At the r2SCAN+rVV10 level, KGeF3 [P2_1/m] shows a monolayer thickness between outermost atomic centers of 5.15 Å, a layer-to-layer distance in the crystal of 6.99 Å and a closest interlayer contact distance of 3.45 Å. At the r²SCAN level, the (0 0 1) facet of ScPdZn intermetallic [Cmcm] (terminated by half a layer of Zn, with ScPd beneath) shows an isotropic surface stress f (tensile positive) of 1.1 N/m. According to r²SCAN, the (100) surface of PrCrB4 [Pbam] (ending in B over B and PrCrB) has a surface energy σ of 2.48 J m⁻². At the r2SCAN with HSE06 band edges level, the point defect V_Se in Ca3SeS2 [P-3m1] (remark: further charges may be stable) shows a (2+/+) double donor level above the valence band of 1.52 eV, a (2+/+) double donor level below the conduction band of 1.59 eV, a (+/0) donor level above the valence band of 2.58 eV and a (+/0) donor level below the conduction band of 0.53 eV. At the r²SCAN level, the (1 1 1) facet of ordered Ge0.125Si0.875 [P-43m] (GeSi3-terminated, with 4 Si beneath, from the bulk band edges) shows a VBM depth below vacuum of 4.95 eV. According to DD-RSH-CAM, interstitial O in Lu2Si2O7 [C2/m] has a (2+/+) double donor level above the valence band of 1.12 eV, a (2+/+) double donor level below the conduction band of 7.42 eV, a (+/0) donor level above the valence band of 2.72 eV, a (+/0) donor level below the conduction band of 5.82 eV, a (0/−) acceptor level above the valence band of 4.31 eV and a (0/−) acceptor level below the conduction band of 4.24 eV. At the r²SCAN level, a substitutionally disordered alloy of Cu2Cd0.667Zn0.333GeSe4 [I-42m] shows a ΔEf of -0.42 eV per atom. According to HSE06 on a learned potential's paths, interstitial Sc diffusion in pyrochlore Mn2Sc2O7 (ion charge: 3, path: the easiest) has a migration barrier of 1.34 eV. According to r²SCAN, Mn at infinite dilution in Sc2RuAl3 intermetallic [P6_3/mmc] (remark: it replaces Ru) has an E_sol at the solubility limit of -0.04 eV, a change in volume on solute incorporation of 3.3 Å³ per solute atom and an impurity moment μ_imp of 3.5 μ_B. According to r2SCAN with HSE06 band edges, the point defect Ta_Y in M'-type yttrium tantalate (at the allowed chemical potentials that minimize its formation energy) has a defect formation energy at mid-gap of -1.08 eV. According to r²SCAN, the (1 3 0) facet of BaAgScSe2S [Cmcm] (Ag-terminated, with BaS beneath) has a surface energy σ of 0.42 J m⁻². At the r2SCAN+rVV10 with HSE06 band edges level, Te on I's site in ThNI [P4/nmm] shows a (0/−) acceptor level above the valence band of 1.09 eV and a (0/−) acceptor level below the conduction band of 2.62 eV.